{"compound": "amorphous InGaZnO4 of low density (4.75 g/cm³)", "system": "O atom (bonded to 2 In and 1 Zn; 2.53 Å from the defect) at an O vacancy holding two H (charge 0; as two H on metals; the missing O was bonded to 2 In, 1 Ga and 1 Zn; nearest metals Zn at 2.0 Å, Ga at 2.4 Å, In at 2.5 Å, In at 2.5 Å and Ga at 3.3 Å)", "method": "HSE06 on r²SCAN geometries", "remark": "such values missed their lab check; a learned potential made the glass", "quadrupole coupling C_Q of ¹⁷O [MHz]": 5.55}